Calculated properties

Compound & System & Method & Remark & Cl 2p3/2 binding energy shift relative to Cl bonded to H in gas-phase HCl [eV] \\
\hline
aminated m-HfO$_2$(001) with 3.8 bridging NH$_2$/nm² and 3.8 bridging OH/nm² & Cl atom (bonded to Hf of the surface; accepting an H bond from N, accepting an H bond from O) of reacted HCl (split into Cl (on Hf) and H (on O)), surface concentration Γ = 0.95 nm⁻² & PBEsol ΔSCF on r2SCAN+rVV10 geometries & not checked against measurements; the surface is metastable, as it has a lower form; other products may be lower & -5.04 \\